DFT results

SiH$_{2}$Cl$_{2}$ adsorbed on the Si-terminated (10$\bar{1}$2) face of NbSi$_{2}$ after preadsorption of 7.8 CH$_{3}$ species per nm², cell cross-section 1.53 nm^2
functional: rev-vdW-DF2
remark: the surface itself rearranges; it may split as it lands; may include a further rebuilding of the surface
Cl-Si bond length within the adsorbate: 2.06 Å
Si-H bond length within the adsorbate: 1.48 Å

SiCl$_{4}$ on the Si-terminated ZrSi$_{2}$(021) surface (axes c < a < b)
functional: rev-vdW-DF2
Cl-Si bond length within the adsorbate: 2.04 Å